DFT results

At the PBEsol level, SnPbTe2 in P4/nmm, #129 shows a lattice parameter a of 4.501 Å and a length of lattice vector c of 12.77 Å.

According to rigid-ion Morse (force field), Mg4ZnO5 in Immm, #71 has a bulk modulus of 172 GPa.

According to PBEsol, the (0001) facet of ilmenite-type MgTiO3 (18.5 Å slab) has a surface energy σ of 1.1 J m-2.

According to PBEsol, a substitutional Sn impurity at the Sb site (13-fold site) in Co3Ag3Sb2 in P4mm, #99 (12.5% Sn doping) has a lattice parameter a of 3.956 Å, a length of lattice vector c of 7.948 Å, an avg. dopant–NN distance (13 neighbors) of 2.888 Å and a change in average atomic volume of -0.402 %.

At the PET-OMat-S (machine-learned potential) level, a neutral vacant S site (next to 4 Cd) in Cd2HgS3 in P3m1, #156 (24-atom supercell under -1% (0001) biaxial strain ({111} of the parent cubic lattice), pure-element chemical potentials) shows an energy of formation of 2.7 eV.

According to LDA, In2PSb in R3m has a D(E) averaged from about 0.2 eV below to about 0.2 eV above E_F of 0.043 states/eV per atom.

At the rSCAN level, the (110) facet of RuAl2 in I4/mmm, #139 (13.4 Å slab) (remark: doubtful: it includes the strain energy of another functional's geometry) shows a surface energy σ of 1.8 J m-2.

According to PBE, rock-salt TaC in Fm-3m, #225 has a lattice parameter a of 4.474 Å. In the lab, it shows a = 4.457 Å (halite type).